Computed values

Crystal & Case & Theory & Remark & Isotropic part of the ¹³⁹La hyperfine tensor [MHz] & ¹³⁹La dipolar hyperfine term A$_{dip}$ (A∥ = A$_{iso}$ + 2A_dip) [MHz] \\
\hline
A-type La$_{2}$O$_{3}$ & Cr on the La site, charge -2, spin 5/2, about C1 symmetry, nucleus: La with 8 O at 2.35 to 2.92 Å, 5.52 Å from the atom with the most spin & DFT-HSE06 & hardly checked against measurements for such a metal; this charge is never the stable one; the ground state is unsure; the isotropic part lacks core polarization & 2.26 & 0.26 \\